Calculated properties

1. the reaction SiI2OC(CH3)(CHC(CH3)(O))* → acac* + SiI2* on Si-terminated NiSi2(111), acac: acetylacetonate: harmonic transition-state theory on rev-vdW-DF2 (remark: this method missed its lab check on barriers; a reactant or product has no intact minimum; further bonds break past the saddle) log10(k1/s⁻¹), forward step, T = 200 °C -0.1, log10(k1/s⁻¹), forward step, T = 300 °C 2.5, log10(k1/s⁻¹), forward step, T = 400 °C 4.2
2. isolated slab with 8 metal-atom layers built from bulk ferroelectric Pca21 ZrO2 in the (001) orientation, c as polar axis, both surfaces F-substituted, each with 2 × (2 F for one O) per 27 Å², P+ and P− faces as cut: r2SCAN+rVV10 (remark: not checked against measurements; the film left that phase as it relaxed, and what it became depends on the search) mean cation–F bond length for 2-coordinate F on the positively polarized surface 2.12 Å, average Bader charge of F_2c on the P+ surface -0.75 e, mean cation–O bond length for 3-coordinate O on the positively polarized surface 2.08 Å, average Bader charge of O_3c on the P+ surface -1.29 e
3. monoclinic hafnium dioxide (P21/c, No. 14), N interstitial defect: r2SCAN with HSE06 band edges (remark: a lower state may be missing; a further charge may be stable) most positive thermodynamically stable charge state 3 e
4. the gas-phase dissociative electron attachment e⁻ + Mo(PF3) → Mo + PF3⁻: B2GP-PLYP-D3(BJ)//ωB97X-D3(BJ) (remark: not checked against measurements; a ground state's spin is unsure) 0 K thermochemical threshold energy 0.61 eV
5. HfOF2 (amorphous), reaction Hf(CH3)* + 3 F* → Hf vacancy + HfF3(CH3)(g) at a top Hf atom (originally bonded to 6 F), surface unit cell of 1.39 nm²: r2SCAN+rVV10 (remark: not checked against measurements; one site of one small amorphous model) desorption energy (E_des) of the etch product 2.83 eV
6. P2Ru2Sr (I4/mmm, No. 139), cell and coordinates from the r²SCAN meta-GGA: LAK + Boltzmann transport with a constant mean free path (remark: not checked against measurements) relative resistivity change in a transverse magnetic field (orbital effect, averaged over three axes, B times mean free path of 100 T nm) 0.35 %, relative resistivity change in a transverse magnetic field (orbital effect, averaged over three axes, B times mean free path of 1000 T nm) 17 %, ordinary (orbital) longitudinal magnetoresistance averaged over three axes at a field–mean-free-path product of 100 T nm 0.054 %, ordinary (orbital) longitudinal magnetoresistance averaged over three axes at a field–mean-free-path product of 1000 T nm 1.7 %
7. HfBr4 adsorbed on bare Cu2O(111), coverage 0.81 per nm², intact: r2SCAN+rVV10 (remark: partly dissociated, with a bond stretched by over 18%; the gap nearly closes, so it's sensitive to the cell and method; the surface is metastable, as it has a lower form; a bond of the surface opens) E_ads,nl (nonlocal dispersion part of the adsorption energy) -0.69 eV, ΔZPVE upon adsorption 0.03 eV, ω_max of the adsorbate (harmonic) 316 cm^-1
8. a-InGaZnO4 obtained at a quenching rate of 3 K ps⁻¹, O atom (bonded to 2 In, 1 Ga and 1 Zn; 3.76 Å from the defect) at an O vacancy holding one H (charge +1; as H on metal; the missing O was bonded to 1 In, 1 Ga and 2 Zn; nearest metals Ga at 1.9 Å, Zn at 2.1 Å, Zn at 2.5 Å, In at 2.6 Å and Ga at 3.5 Å): r2SCAN (remark: such values missed their lab check; a learned potential made the glass) NQCC C_Q for ¹⁷O -3.22 MHz, quadrupolar asymmetry 0.81
9. B2 adsorbed on the Al/Sc-terminated Al3Sc(111) surface: RPBE//rev-vdW-DF2 (remark: the same calculation in rev-vdW-DF2 missed its lab check; the surface itself rearranges; an adsorbed atom has sunk below the surface) reaction energy of formation from gaseous BH3 and gaseous H2 -1.08 eV
10. bare ruthenium(0001), reaction [C6H6N]* + HfCp2Cl2 → Cl* + [C6H6N]Hf(C5H5)2Cl* (HfCp2Cl2 = dichlorobis(cyclopentadienyl)hafnium) at a full inhibitor layer of aniline (bound by aniline → C6H6N* + ½ H2; 1.9 per nm²), 10 Pa gas pressure, 1.57 nm² cell: transition-state theory on rev-vdW-DF2//r2SCAN+rVV10 (remark: not checked against measurements; the product can fall back, so it assumes a further step that takes 1 s; with estimated vibrations) lg(r_net / s⁻¹) per site, competing pathways excluded, T = 150 °C -0.2, lg(r_net / s⁻¹) per site, competing pathways excluded, T = 250 °C -2.9, lg(r_net / s⁻¹) per site, competing pathways excluded, T = 350 °C -4.8
11. oxygen interstitial (O_i) in a-In-Ga-Zn-O with In:Ga:Zn = 2:1:3, at a site where it rests at charge 0 as a peroxide ion, with O bonded to In at 2.15 Å, In at 2.27 Å, and O bonded to Zn at 1.93 Å, Zn at 2.07 Å: HSE06 (relaxed in HSE06) (remark: a learned potential made the glass; not checked against measurements, and a related check on crystals missed; the RPA puts such levels lower in energy; one site in one model) transition level (0/2−) below Ec 0.56 eV
12. bare cobalt(0001), reaction Hf(NMe2)4 → Hf(NMe2)3* + NMe2* (Hf(NMe2)4 = tetrakis(dimethylamido)hafnium) at a full inhibitor layer of acetylacetone (enol) (bound by Hacac → C5H7O2* + ½ H2; 2.7 per nm²), less one molecule per cell,, 1.47 nm² surface unit cell: r2SCAN+rVV10 (remark: an unconfirmed saddle; the inhibitors move aside, over an unknown barrier) r‡(Hf–N) for the reacting atoms 3.51 Å, r‡(Hf–Co) for the reacting atoms 4.14 Å, r‡(N–Co) for the reacting atoms 2.60 Å